1. gas-phase dissociative electron attachment e⁻ + YH(NMe2)2 → YH(NMe2) + NMe2⁻: CCSD(T)//ωB97X-D3(BJ) (remark: not checked against measurements) 0 K thermochemical threshold energy 3.27 eV
2. OH-terminated m-HfO₂(-111) (terminal OH: 2.3 nm⁻², bridging OH: 2.3 nm⁻²), Cl atom (in Cl5W; bonded to W; Cl-W 2.28 Å; one of 2 alike) of reacted WCl6 (split into Cl5W (on Hf and O) and Cl (on Hf)), coverage 0.76 per nm²: r²SCAN on r²SCAN+rVV10 geometries (remark: other products may be lower; less sure, as electrons probably drifted into a level that the hole pulls down) Cl Bader charge (core-hole state, incl. hole charge) 0.11 e, Bader electrons gained by the adsorbate upon core-hole creation (overestimates the charge transfer) 0.20
3. amorphous Si3N4 with 4.3 NH2 and 4.3 NH per nm², etch step (*N)3Si(NH2) + HF(g) + HF(g) → (*N)3SiF + HF(g) + NH3(g) (HF replacing NH2, with a second HF as the proton's relay), at a site where one Si atom starts bonded to N at 1.73, N at 1.73, N at 1.79, N at 1.79 Å, 1.16 nm² cell: r²SCAN+rVV10 (remark: its edge-sharing tetrahedra may be unusually reactive; one patch of a glass that a learned potential made; one site of one small amorphous model; the surface is metastable, as it has a lower form) ΔZPE of reaction (separated reactants → separated products) 0.03 eV
4. rocksalt MgO, F on the O site paired with Ti on the Mg site (F_O–Ti_Mg), charge 0, spin 3/2, about Cs symmetry, nucleus: Ti with 5 O at 2.22 to 2.23 Å and 1 F at 2.28 Å, part of the defect and with the most spin: r²SCAN on HSE06 geometries (remark: transition-metal guests' couplings missed their lab check; the orbital term is left out, and may be large; in a test radical the isotropic part was over 25% off the all-electron value) dipolar hyperfine constant T for ⁴⁷Ti (A∥ = a_iso + 2T) -0.99 MHz
5. an extra Ni atom in amorphous SiO2 with one OH group to six Si, charge 0, mean over cells' lowest sites: r²SCAN+rVV10 on r²SCAN geometries (remark: not checked against measurements; the glass is a bond-switching model; the glass settled further in some cells) insertion energy relative to bulk Ni 2.20 eV, solution energy referenced to the isolated Ni atom -2.64 eV
6. W–N bond cleavage in WO₂(OH)-NHWO₂OH (a cluster model of an oxidized tungsten nitride surface) by HF₂⁻ in aqueous solution, 3 further explicit waters, etchant at 1 mol/L, a path on which the metal first binds the new group: ωB97M-V/C-PCM//B3LYP-D4 (remark: this method missed its lab check; the change with temperature is unreliable; the metal has fewer neighbors than in many solids, so may react far more easily than its film; the metal may hold too few waters; ωB97M-V's barriers on metals are below measured ones; forms with a further bridge, which can be much lower, were left out) per-bond log10 TST rate (rate in s⁻¹) for 1 M etchant at T = 80 °C 7.6
7. GaP (F-43m) with O on 6.25% of the P sites (1.5×10²¹ cm⁻³), periodic array of neutral dopants, at the undoped r2SCAN lattice, no spin-orbit coupling: HSE06 on r²SCAN geometries (remark: not checked against measurements; one dopant per cell can't show mixed charge states) host-band free-carrier count per dopant 0.00
8. exchange reaction VOCl₃(g) + Al(C₂H₅)₃(g) → VO(C₂H₅)Cl₂(g) + Al(C₂H₅)₂Cl(g): transition-state theory with Eckart tunneling on ωB97M-V//ωB97X-D3(BJ) (remark: not checked against measurements; a lower saddle may exist; one step's saddle wasn't found in DFT; overstated, as the saddle lies below the reactants) decadic logarithm of the reaction rate constant in cm³ per molecule per second at 100 °C in the high-pressure limit -14.7, decadic logarithm of the reaction rate constant in cm³ per molecule per second at 200 °C in the high-pressure limit -14.9, decadic logarithm of the reaction rate constant in cm³ per molecule per second at 300 °C in the high-pressure limit -15.1, decadic logarithm of the reaction rate constant in cm³ per molecule per second at 400 °C in the high-pressure limit -15.1
9. wurtzite GaN in P63mc, As on N's site next to Ge on Ga's site, charge +1, atom: As with 1 Ge at 2.24 Å and 3 Ga at 2.27 to 2.28 Å, part of the defect: r2SCAN net Bader charge on As in the ground state -0.83 e
10. reactant complex of the gas-phase protolysis Al(CH3CH(CH3)O)(CH3)(NH2) + NH3 → Al(CH3CH(CH3)O)(NH2)2 + CH4, singlet: PW6B95-D3(BJ)//ωB97X-D3(BJ) (remark: not checked against measurements) ΔH_298 with respect to the isolated reactants -91.0 kJ mol⁻¹
11. In-Ga-Zn oxide (amorphous, 4:1:1 metal atomic ratio), O atom (bonded to 2 In, 1 Ga and 1 Zn; 2.96 Å from the defect) at an O vacancy (charge 0; the missing O was bonded to 4 In; nearest metals In at 1.6 Å, In at 1.9 Å, In at 2.0 Å, In at 2.7 Å and In at 3.6 Å): r2SCAN (remark: such values missed their lab check; a learned potential made the glass; the sign means little, as η is near 1) nuclear quadrupole coupling constant C_Q of ¹⁷O -1.88 MHz, quadrupolar asymmetry parameter ηQ 0.97
12. α-quartz SiO₂, Hf on the Si site paired with Cu in an interstitial position (Hf_Si–Cuᵢ), in its lowest form at each charge: DD-r²SCAN (remark: the supercell may bias an open shell's anisotropy; not checked against measurements) algebraically smallest eigenvalue of Pij, the elastic dipole tensor, in the +2 charge state with EF at the valence-band edge (positive if the crystal expands) -5.0 eV, intermediate principal component of the defect elastic dipole in charge state +2, Fermi energy at the valence-band maximum, positive for a defect that expands the host 1.6 eV, largest principal value of the elastic dipole tensor in charge state +2 with the Fermi level at the VBM (positive for lattice expansion) 13.1 eV
13. LiF(100) surface, ligand transfer F* + Sn(CH3)4 → CH3* + SnF(CH3)3, which hands CH3 to a top Li atom (originally bonded to 5 F), 1.18 nm² cell: ωB97M-V//r²SCAN+rVV10 (remark: r2SCAN+rVV10 missed its lab check on barriers; a lower path may exist) barrier height measured from the adsorbed state 2.83 eV, energy of the transition state relative to the isolated reactants 2.47 eV, reverse barrier from the adsorbed products 0.46 eV, Ea,overall (largest rise from any state to a later one, incl. desorption) 2.84 eV
14. In-Ga-Zn oxide (amorphous, 1:4:1 metal atomic ratio), Ga atom (bonded to 4 O; 2.64 Å from the defect) at an O vacancy (charge +2; the missing O was bonded to 2 Ga and 1 Zn; nearest metals Ga at 2.3 Å, Zn at 2.4 Å, Ga at 2.6 Å, Ga at 3.5 Å and Ga at 3.6 Å): LAK on r²SCAN geometries (remark: such values missed their lab check; a learned potential made the glass) ⁷¹Ga quadrupolar coupling constant C_Q 23.7 MHz
15. reaction of H₃PO₄ with Sn(OH)₃–OSn(OH)₃ (model compound for SnO₂) that cleaves the Sn–O linkage in aqueous solution, 2 further explicit waters, etchant at 1 mol/L, a path on which the metal first binds the new group: ωB97M-V/C-PCM//B3LYP-D4 (remark: this method missed its lab check; no saddle was found, so a constrained structure stands in for it; includes the metal's uptake of water; the metal may hold too few waters; forms with a further bridge, which can be much lower, were left out) free energy of the second transition state (formation of the Sn–O bond) relative to the isolated reactants at 25 °C -97.5 kJ mol⁻¹, Gibbs energy ΔG of the Sn–O bond-breaking transition state TS3 at 25 °C referenced to infinitely separated reactants -63.6 kJ mol⁻¹
16. Si₂N₂O (amorphous), reaction Si-N + HCl → Si-Cl + H-N of one molecule with one Si-N bond, at the bond with the lowest transition state found: PBE0-D3(BJ) on r²SCAN+rVV10 geometries (remark: barely checked against measurements; a learned potential made the glass; probably about 0.2 eV too low, to judge by coupled cluster on molecules; the molecule may have easier ways to react; the attacked bond doesn't fully break) activation barrier ΔE‡ referenced to the molecule's most stable precursor state at the bond 0.15 eV